tetragonal Zr2CrNi9 in #123; r²SCAN; occupation n_4d per Zr atom 3.3; barycentre of the filled part of the Zr 4d band referenced to the Fermi energy -3.30 eV; occupation n_3d per Cr atom 5.0; barycentre of the filled part of the Cr 3d band referenced to the Fermi energy -2.32 eV; occupation n_3d per Ni atom 8.9; barycentre of the filled part of the Ni 3d band referenced to the Fermi energy -2.12 eV
Bi2ZnMnO6 in P4mm; r2SCAN+U; occupation n_6s per Bi atom 1.8; occupied Bi 6s band center relative to the valence band maximum -8.85 eV; occupation n_6p per Bi atom 1.3; occupied Bi 6p band center relative to the valence band maximum -3.79 eV; occupation n_3d per Zn atom 9.9; occupied Zn 3d band center relative to the valence band maximum -4.55 eV
monoclinic nickel monosilicide in #12; r²SCAN; occupation n_3d per Ni atom 8.9; barycentre of the filled part of the Ni 3d band referenced to the Fermi energy -2.86 eV; occupation n_3p per Si atom 2.9; barycentre of the filled part of the Si 3p band referenced to the Fermi energy -5.10 eV
tetragonal Sr2CoGaN in #123; r²SCAN; occupation n_3d per Co atom 7.6; barycentre of the filled part of the Co 3d band referenced to the Fermi energy -2.51 eV; occupation n_4s per Ga atom 1.6; barycentre of the filled part of the Ga 4s band referenced to the Fermi energy -5.74 eV; occupation n_4p per Ga atom 2.7; barycentre of the filled part of the Ga 4p band referenced to the Fermi energy -1.11 eV
orthorhombic V3Ru7 in #71; r²SCAN; occupation n_3d per V atom 3.8; barycentre of the filled part of the V 3d band referenced to the Fermi energy -2.21 eV; occupation n_4d per Ru atom 7.2; barycentre of the filled part of the Ru 4d band referenced to the Fermi energy -2.89 eV
half-Heusler ScAuSn; r²SCAN; occupation n_5p per Sn atom 3.3; occupied Sn 5p band center relative to the valence band maximum -2.91 eV
monoclinic KAuBrCl2 in #12; r2SCAN+rVV10; occupation n_3p per K atom 6.0; occupied K 3p band center relative to the valence band maximum -12.30 eV; occupation n_5d per Au atom 9.3; occupied Au 5d band center relative to the valence band maximum -2.85 eV; occupation n_4p per Br atom 5.5; occupied Br 4p band center relative to the valence band maximum -1.63 eV
Cs2ReBr5F in I4mm; r2SCAN+rVV10; occupation n_2p per F atom 5.6; occupied F 2p band center relative to the valence band maximum -4.44 eV
tetragonal Pu2TcPt3Si4 in #115; r²SCAN; occupation n_5d per Pt atom 8.9; barycentre of the filled part of the Pt 5d band referenced to the Fermi energy -4.59 eV; occupation n_3p per Si atom 2.7; barycentre of the filled part of the Si 3p band referenced to the Fermi energy -3.99 eV
monoclinic C8H16O6S4Sn in #15; r2SCAN+rVV10; occupation n_5s per Sn atom 0.9; occupied Sn 5s band center relative to the valence band maximum -7.74 eV; occupation n_5p per Sn atom 1.3; occupied Sn 5p band center relative to the valence band maximum -5.43 eV; occupation n_1s per H atom 0.6; occupied H 1s band center relative to the valence band maximum -5.38 eV
monoclinic TiW in #11; r²SCAN; occupation n_3d per Ti atom 2.9; barycentre of the filled part of the Ti 3d band referenced to the Fermi energy -1.30 eV; occupation n_5d per W atom 5.1; barycentre of the filled part of the W 5d band referenced to the Fermi energy -2.16 eV
rhombohedral Cu3(PO4)F3 in #146; r2SCAN+U; occupation n_3d per Cu atom 9.1; occupied Cu 3d band center relative to the valence band maximum -3.15 eV; occupation n_3p per P atom 1.1; occupied P 3p band center relative to the valence band maximum -5.01 eV; occupation n_2p per O atom 5.0; occupied O 2p band center relative to the valence band maximum -2.88 eV
monoclinic AgZrGe2O7 in #5; r²SCAN; occupation n_4d per Ag atom 9.4; occupied Ag 4d band center relative to the valence band maximum -2.44 eV; occupation n_4d per Zr atom 1.7; occupied Zr 4d band center relative to the valence band maximum -3.49 eV; occupation n_4s per Ge atom 0.5; occupied Ge 4s band center relative to the valence band maximum -7.42 eV
trigonal Hf3ZrSb2P2 in #156; r²SCAN; occupation n_5d per Hf atom 3.2; barycentre of the filled part of the Hf 5d band referenced to the Fermi energy -3.10 eV; occupation n_4d per Zr atom 3.2; barycentre of the filled part of the Zr 4d band referenced to the Fermi energy -2.79 eV; occupation n_5s per Sb atom 1.5; barycentre of the filled part of the Sb 5s band referenced to the Fermi energy -9.90 eV
tetragonal V2CoPd in #123; r²SCAN; occupation n_3d per V atom 3.9; barycentre of the filled part of the V 3d band referenced to the Fermi energy -1.77 eV; occupation n_3d per Co atom 7.7; barycentre of the filled part of the Co 3d band referenced to the Fermi energy -2.52 eV; occupation n_4d per Pd atom 9.2; barycentre of the filled part of the Pd 4d band referenced to the Fermi energy -3.80 eV
rhombohedral Ni2Cu6Au in #166; r²SCAN; occupation n_3d per Ni atom 9.0; barycentre of the filled part of the Ni 3d band referenced to the Fermi energy -1.24 eV; occupation n_3d per Cu atom 9.8; barycentre of the filled part of the Cu 3d band referenced to the Fermi energy -2.87 eV; occupation n_5d per Au atom 9.7; barycentre of the filled part of the Au 5d band referenced to the Fermi energy -5.26 eV